## barium silver arsenide Ba8AgAs5 in I-4
r2SCAN+rVV10 results
electron density of states mass: 6.2 m_e
effective density of conduction states at 300 K: 3.8e+20 per cm³
distance to the next conduction band: 0.04 eV
hole mass: 2.5 m_e
hole density of states mass: 8.2 m_e
effective density of valence states at 300 K: 5.9e+20 per cm³

## C23H18Ag2N12 in P1
r2SCAN+rVV10 results
electron density of states mass: 18 m_e
effective density of conduction states at 300 K: 1.9e+21 per cm³
distance to the next conduction band: 0.01 eV
hole mass: 8.6 m_e
hole density of states mass: 7.0 m_e
effective density of valence states at 300 K: 4.6e+20 per cm³